gaseous Ru(CO)(CNMe), name: carbonyl(methyl isocyanide)ruthenium by ωB97M-V//ωB97X-D3(BJ) -> Ru 4d component of the MO hosting the attached electron after geometry relaxation of the anion 49 %, C 2p component of the MO hosting the attached electron after geometry relaxation of the anion 23 %, C 2s component of the MO hosting the attached electron after geometry relaxation of the anion 8 %, weight of the relaxed anion's excess-electron orbital outside the span of the occupied free-atom shells 8 %, RMS radius of the excess-electron orbital in the relaxed anion 1.9 Å
gaseous RuH(PF3)2, name: hydridobis(trifluorophosphine)ruthenium by ωB97M-V//ωB97X-D3(BJ) -> Ru 4d component of the MO hosting the attached electron after geometry relaxation of the anion 55 %, P 3p component of the MO hosting the attached electron after geometry relaxation of the anion 18 %, P 3s component of the MO hosting the attached electron after geometry relaxation of the anion 13 %, F 2p component of the MO hosting the attached electron after geometry relaxation of the anion 7 %, weight of the relaxed anion's excess-electron orbital outside the span of the occupied free-atom shells 7 %, RMS radius of the excess-electron orbital in the relaxed anion 1.8 Å
gaseous RuMeCl, name: chloro(methyl)ruthenium by ωB97M-V//ωB97X-D3(BJ) -> Ru 4d component of the MO hosting the attached electron after geometry relaxation of the anion 45 %, Ru 5s component of the MO hosting the attached electron after geometry relaxation of the anion 42 %, C 2p component of the MO hosting the attached electron after geometry relaxation of the anion 11 %, RMS radius of the excess-electron orbital in the relaxed anion 1.7 Å